Computed values

1. F loss from SiHF3* to give SiHF2* and F* on the Si-terminated (210) facet of HfSi (axis convention b < c < a): harmonic transition-state theory on r²SCAN+rVV10//rev-vdW-DF2 (remark: the same calculation in rev-vdW-DF2 missed its lab check on barriers) log10(k_1/s⁻¹), forward step, T = 200 °C 9.7, log10(k_1/s⁻¹), forward step, T = 300 °C 10.2, log10(k_1/s⁻¹), forward step, T = 400 °C 10.6, log10 of the reverse rate constant in s⁻¹ at 300 °C, per site at unit coverages 9.6, base-10 logarithm of the reactive sticking coefficient at 300 °C 0.0
2. GeAsSe (space group Pnna, #52), point defect K_i, using elemental reference phases for the atomic chemical potentials: r²SCAN+rVV10 with HSE06 band edges (remark: a lower state may be missing; not converged with the cell's size; not checked against measurements) defect formation energy at mid-gap -1.00 eV, most stable charge state with the Fermi level at midgap 1 e
3. amorphous Ga2O3, O atom (bonded to 3 Ga at 1.90 to 1.92 Å), defect-free, quenched sample 7: LAK on r²SCAN geometries (remark: such values missed their lab check; a learned potential made the glass) nuclear quadrupole coupling constant C_Q of ¹⁷O 5.33 MHz
4. amorphous In-Ga oxide (In:Ga = 1:1), In atom (bonded to 6 O; 3.14 Å from the defect) at an O vacancy (charge +2; the missing O was bonded to 1 In and 2 Ga; nearest metals Ga at 1.8 Å, Ga at 2.3 Å, In at 2.5 Å, In at 3.1 Å and In at 3.4 Å): LAK on r²SCAN geometries (remark: such values missed their lab check, which had only other elements; a learned potential made the glass) quadrupole coupling constant C_Q of ¹¹⁵In -242 MHz
5. gas-phase protolysis Rh(C2H4)2(acac) + N2H4 → Rh(NH2NH)(C2H4)2 + Hacac, Hacac: acetylacetone (enol), acac: acetylacetonate: transition-state theory with Eckart tunneling on PW6B95-D3(BJ)//ωB97X-D3(BJ) (remark: the same calculation in ωB97M-V missed its lab check on rates; a lower saddle may exist; another path may be far faster) log10 of the high-pressure-limit rate constant (cm³ molecule⁻¹ s⁻¹) at 100 °C -27.6, log10 of the high-pressure-limit rate constant (cm³ molecule⁻¹ s⁻¹) at 200 °C -24.8, log10 of the high-pressure-limit rate constant (cm³ molecule⁻¹ s⁻¹) at 300 °C -22.9, log10 of the high-pressure-limit rate constant (cm³ molecule⁻¹ s⁻¹) at 400 °C -21.6
6. rutile TiO2, point defect V_O, spin-polarized, total moment 1 μB at charge state +1 and 2 μB at charge state 0: HSE06 + one-dimensional multiphonon theory (remark: depends on the cell's size; from an extrapolated curve; other routes probably dominate; such values missed their lab check badly, and real capture can be far faster) direct MPE electron capture cross section at 300 K (initial charge +1) 2e-16 cm², direct MPE electron capture cross section at 150 K (initial charge +1) 6.8e-17 cm², direct MPE electron capture cross section at 450 K (initial charge +1) 3.6e-16 cm², nonradiative electron capture coefficient at 300 K, direct multiphonon emission, for a center initially in charge state +1 2.4e-09 cm³/s, activation energy of the electron capture cross-section near 300 K, charge state +1 0.04 eV
7. InP, point defect In_P, charge +3, spin 1/2, about Cs symmetry, nucleus: In with 3 P at 2.49 to 2.56 Å and 1 In at 2.87 Å, 2.87 Å from the atom with the most spin, mean of 2 alike: r²SCAN on HSE06 geometries (remark: this charge is never the stable one) ∫(ρ↑ − ρ↓) dV over the atom's Voronoi cell 0.139 electrons
8. V_O defect in the interface region of Al2O3 on Al0.25Ga0.75N(0001), 4.8 Å into the amorphous Al2O3 from interface 1, the Ga face, (0001), of Al0.25Ga0.75N against Al2O3, total charge 0, reaction: the O vacancy + H2 → 2 H on its cations: r2SCAN meta-GGA (remark: one path at one site in one model; not checked against measurements) E_a,fwd 0.72 eV
9. α-quartz GeO2, point defect Br_O: r2SCAN meta-GGA (remark: this charge state isn't settled) Br–O nearest-neighbour bond length for charge +3 2.03 Å, off-center displacement of Br (charge state +3) 1.54 Å, Br–Ge nearest-neighbour bond length for charge +1 2.26 Å, off-center displacement of Br (charge state +1) 0.48 Å, Br–Ge nearest-neighbour bond length for charge 0 2.24 Å, off-center displacement of Br (charge state 0) 0.50 Å
10. wurtzite CdSe (space group P63mc), Pd on Cd's site: r²SCAN+rVV10 with HSE06 band edges maximum stable charge state 1 e, lower end of the stable charge-state range -1 e
11. amorphous GeSe, reaction Ge-Se + H2 → Ge-H + H-Se of one molecule with one Ge-Se bond, at one 2.52 Å bond picked as typical, with the attacked Ge bonded to 3 Se, and the leaving Se to 2 Ge at an angle of 109° to the bond: PBE0-D3(BJ) on r²SCAN+rVV10 geometries (remark: the same calculation in r2SCAN+rVV10 missed its lab check on reaction energies; a learned potential made the glass; the attacked bond doesn't fully break; includes a lasting rearrangement of the glass) energy of the product minus that of the free molecule plus the empty glass 1.10 eV
12. α-Al2O3 (space group R-3c), interstitial Ta, charge +1, spin 1, about S6 symmetry: r²SCAN on HSE06 geometries summed spin population Σρ(Al) 0.12 electrons, summed spin population Σρ(O) 0.57 electrons, summed spin population Σρ(Ta) 1.31 electrons
13. reaction Rh(acac)(cod)* → Rh(cod)* + acac* on Rh(211) precovered with 5.6 Al per nm², 1.78 nm² cell, acac: acetylacetonate, cod: 1,5-cyclooctadiene: r²SCAN+rVV10//rev-vdW-DF2 (remark: the same calculation in rev-vdW-DF2 missed its lab check on clean surfaces' barriers; the clean surface was searched harder than the layer; no saddle was found on the path; the slab's lower magnetic state isn't used; the top lies below the separated reactants or products) change in energy of the proposed path's highest point on going from the clean to the covered surface, both measured from the gas 0.20 eV
14. vacancy on an O site with N incorporated, near the interface of SiO2 on Si(001) (structure model 3), in the amorphous SiO2, 5.6 Å away from interface 1: HSE06 hybrid DFT (remark: one site in one model; not checked against measurements) detachment energy of nitrogen as a free atom, with the charge state staying at 0 5.53 eV, E_bind (isolated N atom reference, E_F = E_VBM(Si), > 0 if bound) 5.73 eV, E_b vs. free N atom (E_F at Si midgap, positive if bound) 6.29 eV, BE relative to gas-phase atomic N (E_C − E_F = 0 in Si, positive = favorable binding) 6.85 eV
15. Ru(0001), with a quarter layer of O in hcp hollows (2×2), band of the Ru-C stretch of CH3 bonded to Ru (one mode per cell) at the reacting site after the step InMe3 → InMe2* + Me*, 1.0 nm² cell: rev-vdW-DF2 (remark: such values missed their lab check in r2SCAN+rVV10; the product may have lower forms) harmonic frequency ω 454 cm⁻¹
16. ordered Hf0.5Zr0.5O2 (space group Pc, #7), W_Hf-Al_Zr pair, polar orthorhombic phase, Hf and Zr in alternate (001) planes, charge -3, spin 1, about C1 symmetry, nucleus: O with 1 Al at 1.83 Å, 1 W at 2.09 Å and 1 Zr at 2.12 Å, 2.09 Å from the atom with the most spin: DD-PBE0 on HSE06 geometries (remark: the sign means little, as η is near 1) ¹⁷O quadrupole coupling constant 2.95 MHz